When PbHfSi2O7 [C2, No. 5] is calculated with r2SCAN shifted to the HSE06 gap, the optical absorption edge at 1 μm⁻¹ (direct transitions only) is 4.99 eV, the calculated absorption edge offset above Eg is 0.05 eV, the optical absorption edge at 10 μm⁻¹ (direct transitions only) is 6.02 eV, the 589 nm absorption coefficient due to k-conserving transitions is 0.00 per μm and the maximum theoretical PV efficiency for a 0.5-micrometer-thick absorber (direct absorption only) is 0.0 %.
We ran r2SCAN shifted to the HSE06 gap + spin-orbit coupling on Bi2SiO5 [Cmc21] and found that its optical absorption edge at 1 μm⁻¹ (direct transitions only) is 3.81 eV, its calculated absorption edge offset above Eg is 0.14 eV, its optical absorption edge at 10 μm⁻¹ (direct transitions only) is 4.88 eV, its 589 nm absorption coefficient due to k-conserving transitions is 0.00 per μm and its maximum theoretical PV efficiency for a 0.5-micrometer-thick absorber (direct absorption only) is 0.3 %.
We ran r2SCAN shifted to the HSE06 gap on HoYAc2O6 [P21/c] (remark: 4f levels left out) and found that its optical absorption edge at 1 μm⁻¹ (direct transitions only) is 6.02 eV, its calculated absorption edge offset above Eg is 0.19 eV, its optical absorption edge at 10 μm⁻¹ (direct transitions only) is 6.58 eV, its 589 nm absorption coefficient due to k-conserving transitions is 0.00 per μm and its maximum theoretical PV efficiency for a 0.5-micrometer-thick absorber (direct absorption only) is 0.0 %.
We ran r2SCAN+U shifted to the HSE06 gap on LuMnF5 [C2/c, No. 15] and found that its optical absorption edge at 1 μm⁻¹ (direct transitions only) is 6.83 eV, its calculated absorption edge offset above Eg is 1.43 eV, its optical absorption edge at 10 μm⁻¹ (direct transitions only) is 8.66 eV, its 589 nm absorption coefficient due to k-conserving transitions is 0.00 per μm and its maximum theoretical PV efficiency for a 0.5-micrometer-thick absorber (direct absorption only) is 0.0 %.
When Ca3Mn2O6 [I4/mmm, No. 139] is calculated with r2SCAN+U shifted to the HSE06 gap, the optical absorption edge at 1 μm⁻¹ (direct transitions only) is 3.29 eV, the calculated absorption edge offset above Eg is 0.48 eV, the optical absorption edge at 10 μm⁻¹ (direct transitions only) is 4.12 eV, the 589 nm absorption coefficient due to k-conserving transitions is 0.00 per μm and the maximum theoretical PV efficiency for a 0.5-micrometer-thick absorber (direct absorption only) is 1.8 %.
When K6AgBr5 [C2/m] is calculated with r2SCAN+rVV10 shifted to the HSE06 gap, the optical absorption edge at 1 μm⁻¹ (direct transitions only) is 3.38 eV, the calculated absorption edge offset above Eg is 0.06 eV, the optical absorption edge at 10 μm⁻¹ (direct transitions only) is 3.42 eV, the 589 nm absorption coefficient due to k-conserving transitions is 0.00 per μm and the maximum theoretical PV efficiency for a 0.5-micrometer-thick absorber (direct absorption only) is 1.8 %.
When NaLiMnCl4 [Imma] is calculated with r2SCAN+U shifted to the HSE06 gap, the optical absorption edge at 1 μm⁻¹ (direct transitions only) is 5.98 eV, the calculated absorption edge offset above Eg is 0.75 eV, the optical absorption edge at 10 μm⁻¹ (direct transitions only) is 6.73 eV, the 589 nm absorption coefficient due to k-conserving transitions is 0.00 per μm and the maximum theoretical PV efficiency for a 0.5-micrometer-thick absorber (direct absorption only) is 0.0 %.
When Pb2TiVO6 [I4mm, No. 107] is calculated with r2SCAN+U shifted to the HSE06 gap, the optical absorption edge at 1 μm⁻¹ (direct transitions only) is 3.42 eV, the calculated absorption edge offset above Eg is 0.08 eV, the optical absorption edge at 10 μm⁻¹ (direct transitions only) is 4.16 eV, the 589 nm absorption coefficient due to k-conserving transitions is 0.00 per μm and the maximum theoretical PV efficiency for a 0.5-micrometer-thick absorber (direct absorption only) is 1.1 %.
When K5VO4F2 [Amm2, No. 38] is calculated with r2SCAN shifted to the HSE06 gap, the optical absorption edge at 1 μm⁻¹ (direct transitions only) is 5.59 eV, the calculated absorption edge offset above Eg is 0.01 eV, the optical absorption edge at 10 μm⁻¹ (direct transitions only) is 5.63 eV, the 589 nm absorption coefficient due to k-conserving transitions is 0.00 per μm and the maximum theoretical PV efficiency for a 0.5-micrometer-thick absorber (direct absorption only) is 0.0 %.
When Ag2CdBr2Cl2 [Pmn21, No. 31] is calculated with r2SCAN+rVV10 shifted to the HSE06 gap, the optical absorption edge at 1 μm⁻¹ (direct transitions only) is 3.18 eV, the calculated absorption edge offset above Eg is 0.31 eV, the optical absorption edge at 10 μm⁻¹ (direct transitions only) is 4.58 eV, the 589 nm absorption coefficient due to k-conserving transitions is 0.00 per μm and the maximum theoretical PV efficiency for a 0.5-micrometer-thick absorber (direct absorption only) is 3.2 %.
We ran r2SCAN shifted to the HSE06 gap on PbHg2ZnF8 [P2/m, No. 10] and found that its optical absorption edge at 1 μm⁻¹ (direct transitions only) is 4.43 eV, its calculated absorption edge offset above Eg is 0.83 eV, its optical absorption edge at 10 μm⁻¹ (direct transitions only) is 4.58 eV, its 589 nm absorption coefficient due to k-conserving transitions is 0.00 per μm and its maximum theoretical PV efficiency for a 0.5-micrometer-thick absorber (direct absorption only) is 0.0 %.
When SrCoTeO5 [C2/c, No. 15] is calculated with r2SCAN+U shifted to the HSE06 gap, the optical absorption edge at 1 μm⁻¹ (direct transitions only) is 3.56 eV, the calculated absorption edge offset above Eg is 0.80 eV, the optical absorption edge at 10 μm⁻¹ (direct transitions only) is 4.33 eV, the 589 nm absorption coefficient due to k-conserving transitions is 0.00 per μm and the maximum theoretical PV efficiency for a 0.5-micrometer-thick absorber (direct absorption only) is 1.6 %.